DFT results

Crystal, Space group, Case, Functional, Length of lattice vector a [angstrom], c-axis lattice parameter [angstrom], ρ [g/cc], Nearest-neighbor distance averaged over all atoms [angstrom], Distance from tin to the closest atom in its first coordination shell [angstrom], Maximum first-shell bond length around tin [angstrom]
rhombohedral Sn3Si4C3, No. 160, (0001) in-plane biaxial strain of +1%, r2SCAN meta-GGA, 3.690, 46.29, 4.605, 2.068, 2.255, 2.814